Computed values

Crystal; Theory; Remark; Closest Ru separation at the energetically most favourable adsorption site [Å]; had at the global-minimum site (zero at the clean surface's outermost atom) [Å]; net atomic charge from Bader analysis at the most stable site [e]; Magnitude of the Hirshfeld atomic spin population N↑ − N↓ of the adatom at the minimum-energy site [μ_B]
individual tungsten adatom on a two-monolayer pseudomorphic ruthenium film on Pt(111); r²SCAN+rVV10; "the program warned about an electronic state; the added element's arrangement is assumed"; 2.35; 1.58; 0.47; 0.00
single hafnium adatom on a bare RuAl(110) surface; rev-vdW-DF2; -; 2.40; 1.89; 0.81; 0.00
a single Co adatom on Ru(0001) with a quarter monolayer of O; r²SCAN+rVV10; "functionals disagree on its spin; the slab's magnetism may be an artefact; the added element's arrangement is assumed"; 2.46; 0.84; 0.35; 2.10